DFT results

## polar Pca2₁ Hf0.5Zr0.5O2 containing Sr on 6.25% of cation sites together with compensating O-site vacancies on 3.12% of O sites, clamped to the polar phase's (001) plane at -2% biaxial strain, in its own lowest orientation, one quasi-random Hf15Zr15Sr2O62 cell
r2SCAN+rVV10 results
unit-cell volume per cation site: 33.86 Å³
half the trace of the in-plane stress tensor (tensile positive): -1.3 GPa